Simulation summary

r2SCAN+rVV10 predicts that Ca$_{2}$La$_{2}$Sb$_{2}$N (I4/mmm) has a stiffness coefficient c$_{11}$ of 123 GPa, a stiffness coefficient c$_{12}$ of 34.6 GPa, a stiffness coefficient c$_{13}$ of 32.0 GPa, a stiffness coefficient c$_{33}$ of 135 GPa, a stiffness coefficient c$_{44}$ of 25.2 GPa and a stiffness coefficient c$_{66}$ of 59.1 GPa.

r²SCAN predicts that YNiZnGe$_{2}$ (I$\bar{4}$m2) has a stiffness coefficient c$_{11}$ of 190 GPa, a stiffness coefficient c$_{12}$ of 62.2 GPa, a stiffness coefficient c$_{13}$ of 75.4 GPa, a stiffness coefficient c$_{33}$ of 196 GPa, a stiffness coefficient c$_{44}$ of 59.0 GPa and a stiffness coefficient c$_{66}$ of 49.5 GPa.